DFT results

| Crystal | Case | Method | Remark | Decadic logarithm of the rate coefficient in s⁻¹ for reaction out of the adsorbed state at 250 °C |
|---|---|---|---|---|
| amorphous HfO2 with 6.7 OH per nm² | reaction [C2H3O2]* + Hf(NEtMe)4 → NEtMe* + [C2H3O2]Hf(NEtMe)3* (Hf(NEtMe)4 = tetrakis(ethylmethylamido)hafnium) at a full inhibitor layer of acetic acid (bound by AcOH + OH* → C2H3O2* + H2O; 6.7 per nm²), less one molecule per cell,, 1.19 nm² cell, gas at 10 Pa | transition-state theory on ωB97M-V//r²SCAN+rVV10 | not checked against measurements; an unconfirmed saddle; crowded by its periodic images; one patch of a glass that a learned potential made; with estimated vibrations | -5.0 |